Simulation summary

compound & space group & functional & remark & net moment [μB/atom] \\
\hline
Eu$_{2}$Co$_{2}$I & P6$_{3}$/mmc, no. 194 & r²SCAN & the magnetic order is undecided & 2.3 \\
Y4C5 & Pmc21 & r²SCAN & - & 0.0 \\
Ca$_{2}$Ni$_{9}$Ga & Cmmm, no. 65 & r²SCAN & the magnetic order is undecided & 0.3 \\
ZrTiAs & Pnma, no. 62 & r2SCAN+rVV10 & the magnetic order is undecided & 0.0 \\
Hg8Bi & P-1 & r²SCAN & - & 0.0 \\
Y$_{2}$Pd$_{4}$P$_{3}$ & I$\bar{4}$m2, no. 119 & r²SCAN & - & 0.0 \\
Sr$_{3}$Ni$_{4}$Ge$_{4}$ & Immm, no. 71 & r²SCAN & - & 0.0 \\
TlZnAsO4 & P21 & r²SCAN & - & 0.0 \\